| crystal | symmetry | case | functional | remark | ionization potential [eV] |
|---|---|---|---|---|---|
| ZnAlPSe (11-20) | R3m, no. 160 | terminated by ZnAlPSe over ZnAlPSe, from the bulk band edges | r2SCAN | - | 6.0 |
| Ba5Mo2N7 (0 0 1) | P-1, no. 2 | terminated by MoN over BaN, from the bulk band edges | HSE06 | - | 3.6 |
| CsCu5Se3 (0 0 1) | Pmma, no. 51 | terminated by Cs over 2 Se, from the bulk band edges | HSE06 | The ionisation energy lies outside the usual range, so it may be wrong | 1.9 |
| BiMoO4F (0 0 1) | C2/m, no. 12 | terminated by O over Mo, from the bulk band edges | r2SCAN | - | 8.9 |
| zinc blende GeSi (1 0 0) | - | terminated by Ge over Si, from the bulk band edges | HSE06 | - | 5.0 |
| monoclinic Ag2CO3 (1 1 -1) | - | terminated by AgO over C, from the bulk band edges | HSE06 | - | 6.0 |
| Bi3AsSe3 (1 0 -1) | P2_1/m, no. 11 | terminated by Se over Se and Bi, from the bulk band edges | r2SCAN+rVV10 | - | 5.4 |
| Ba2CaMgAl2F14 | C2/c | (001) surface, ending in F over Mg, from the bulk band edges | r2SCAN | - | 9.0 |